Computed values

Crystal  Method  Longest Zr-F bond length within the adsorbate [Å]
Zr(CH3CH(CH2)CH3)F3 adsorbed on Al-terminated D023-ZrAl3(110)  rev-vdW-DF2  2.15